DFT results

We ran DFT (r2SCAN) on Cu4CoTa in F-43m and found that its formation enthalpy is 0.1 eV atom⁻¹.